First-principles data

| Crystal | Space group | Functional | Result |
|---|---|---|---|
| Rb2LiCoBr6 | P-3m1 | r²SCAN+U+rVV10 | average partial charge on rubidium by Bader partitioning 0.87 e; average partial charge on lithium by Bader partitioning 0.90 e; average partial charge on cobalt by Bader partitioning 1.21 e; average partial charge on bromine by Bader partitioning -0.64 e |
| Ba2GaAl7 | P-4m2 | DFT (r2SCAN) | average partial charge on barium by Bader partitioning 1.16 e; average partial charge on gallium by Bader partitioning -0.98 e; average partial charge on aluminum by Bader partitioning -0.19 e |
| CaY2GaN | P4/mmm | DFT (r2SCAN) | average partial charge on calcium by Bader partitioning 1.30 e; average partial charge on yttrium by Bader partitioning 1.59 e; average partial charge on gallium by Bader partitioning -2.45 e; average partial charge on nitrogen by Bader partitioning -2.04 e |
| Ba2Sn3Sb | Fmmm | DFT (r2SCAN) | average partial charge on barium by Bader partitioning 1.29 e; average partial charge on tin by Bader partitioning -0.58 e; average partial charge on antimony by Bader partitioning -0.83 e |